With DFT-PBEsol, we obtain for monoclinic HgZnCdSe<sub>3</sub> in Cc (uniaxial strain ∥ [010]: +1%) a lowest zone-center optical phonon frequency (negative if imaginary) of 27.38 1/cm.
With PBEsol+U, we obtain for trigonal BaHfV<sub>2</sub>O<sub>8</sub> in P-3m1 a lowest zone-center optical phonon frequency (negative if imaginary) of -25.66 1/cm.
Calculations on Sc3IrGa2AlGe2 in Amm2 with PET-OMAD-S (machine-learned potential) yield a lowest zone-center optical phonon frequency (negative if imaginary) of 111.0 1/cm.
With DFT-r2SCAN, we obtain for Rb2Sc2F4Br3Cl in I4mm a lowest zone-center optical phonon frequency (negative if imaginary) of 54.41 1/cm, a mean clamped-ion dielectric constant of 2.756, a n<sub>avg</sub> (long-wavelength limit, mean over directions) of 1.660 and a birefringence (n<sub>e</sub> − n<sub>o</sub>) of 0.170.
With SevenNet-l3i5+D3(BJ) (machine-learned potential), we obtain for tetragonal CsKHgO<sub>2</sub> in I4mm a lowest zone-center optical phonon frequency (negative if imaginary) of 44.03 1/cm.
Calculations on Be2Si2P3Bi in C2 with PET-OMat-S (machine-learned potential) yield a lowest zone-center optical phonon frequency (negative if imaginary) of 117.6 1/cm.
Calculations on Ba2Cu3AgO4 in C2/m (+2% uniaxial strain along [010], other dimensions held) with DFT-PBEsol yield a lowest zone-center optical phonon frequency (negative if imaginary) of 30.31 1/cm, a mean clamped-ion dielectric constant of 6.178 and a n<sub>avg</sub> (long-wavelength limit, mean over directions) of 2.486.
With DFT-HSE06, we obtain for tetragonal Rb<sub>4</sub>SSe in P4/mmm (+1% biaxial strain parallel to (001)) a lowest zone-center optical phonon frequency (negative if imaginary) of 44.52 1/cm.
Calculations on monoclinic aluminium niobate (uniaxial strain ∥ [010]: +1.5%) with DFT-PBEsol yield a lowest zone-center optical phonon frequency (negative if imaginary) of 112.5 1/cm, a mean clamped-ion dielectric constant of 4.202 and a n<sub>avg</sub> (long-wavelength limit, mean over directions) of 2.050.
With DFT-r2SCAN, we obtain for cubic ScAgCd<sub>2</sub> in Fm-3m (+1.6% equibiaxial strain in (111), other strain components zero) a lowest zone-center optical phonon frequency (negative if imaginary) of 91.73 1/cm.
With DFT-PBEsol, we obtain for rhombohedral Ba<sub>2</sub>AsI in R-3m a lowest zone-center optical phonon frequency (negative if imaginary) of 56.91 1/cm, an average κ<sub>L</sub> at room temperature of 1.534 W/(m·K), a κ<sub>ph</sub>(300 K) perpendicular to the c axis of 1.744 W/(m·K), a κ<sub>ph</sub> ∥ c at room temperature of 1.115 W/(m·K) and a direction-averaged lattice contribution to the thermal conductivity at room temperature with every element isotopically pure of 1.536 W/(m·K).
Calculations on cubic Mg<sub>2</sub>LaAg in F-43m with DFT-r2SCAN yield a lowest zone-center optical phonon frequency (negative if imaginary) of 87.19 1/cm.